DFT results

compound & space group & system & method & result & observed \\
\hline
ZrTi2N & #12 & - & r2SCAN & density 5.41 g/cc; energy above the lowest-energy combination of other phases 82 meV atom⁻¹; cohesive energy per atom 5.99 eV/atom; total DOS at the Fermi energy 0.81 per eV per atom & - \\
MgAu2In2 & Pmmn & - & r2SCAN & density 10.15 g/cc; energy above the lowest-energy combination of other phases 20 meV atom⁻¹; cohesive energy per atom 3.07 eV/atom; total DOS at the Fermi energy 0.27 per eV per atom & - \\
Sr2AuSb & #225 & - & r2SCAN & density 6.69 g/cc; cohesive energy per atom 3.46 eV/atom & - \\
Sr5Mn2N6 & #15 & - & r2SCAN & density 4.75 g/cc; energy above the lowest-energy combination of other phases 50 meV atom⁻¹; cohesive energy per atom 4.25 eV/atom & - \\
MnCoAl2 & #123 & - & r2SCAN & density 5.62 g/cc; energy above the lowest-energy combination of other phases 20 meV atom⁻¹; cohesive energy per atom 4.20 eV/atom; total DOS at the Fermi energy 0.33 per eV per atom & - \\
Ca2VO3 & #164 & - & r²SCAN+U & density 4.03 g/cc; energy above the lowest-energy combination of other phases 27 meV atom⁻¹ & - \\
FeZrTaO6 & P42nm & - & r²SCAN+U & density 6.67 g/cc; energy above the lowest-energy combination of other phases 41 meV atom⁻¹ & - \\
Ti3GeC & Cmcm & - & r2SCAN & density 5.47 g/cc; energy above the lowest-energy combination of other phases -13 meV atom⁻¹; cohesive energy per atom 5.97 eV/atom; total DOS at the Fermi energy 0.61 per eV per atom & - \\
thulium(III) sulfide & #206 & - & r2SCAN & density 5.92 g/cc; energy above the lowest-energy combination of other phases -51 meV atom⁻¹ & Tm2S3 (new type): density = 6.06 g/cm³ (phase obtained by shock compression) \\
Sc5Te4 & #87 & no spin & r2SCAN & density 4.96 g/cc; cohesive energy per atom 4.39 eV/atom; total DOS at the Fermi energy 1.157 per eV per atom & - \\
NbV2O6 & #1 & - & r2SCAN & density 4.72 g/cc; cohesive energy per atom 6.34 eV/atom; total DOS at the Fermi energy 0.10 per eV per atom & - \\
YHf3N4 & R-3m & - & r2SCAN & density 11.57 g/cc; cohesive energy per atom 7.22 eV/atom; total DOS at the Fermi energy 0.27 per eV per atom & - \\
ZrNb2O6 & #136 & - & r2SCAN & density 5.62 g/cc; cohesive energy per atom 6.97 eV/atom; total DOS at the Fermi energy 0.226 per eV per atom & - \\
strontium tellurite & #14 & - & r2SCAN & density 5.09 g/cc; energy above the lowest-energy combination of other phases -11 meV atom⁻¹; cohesive energy per atom 4.62 eV/atom & SrTeO3 (phase not stated): density = 4.82 g/cm³ \\
Mg2ZnTe3 & #9 & - & r²SCAN+rVV10 & density 4.35 g/cc; energy above the lowest-energy combination of other phases 14 meV atom⁻¹; cohesive energy per atom 2.99 eV/atom & - \\
CoNiSi & Pnma & - & r2SCAN & density 7.58 g/cc; energy above the lowest-energy combination of other phases 6 meV atom⁻¹; cohesive energy per atom 5.10 eV/atom; total DOS at the Fermi energy 0.53 per eV per atom & - \\